1. ordered Hf<sub>0.5</sub>Zr<sub>0.25</sub>Ti<sub>0.25</sub>N in P3m1, trigonal, (11-20)-oriented surface, 7.7-Å-thick slab: SOGGA work function 3.78 eV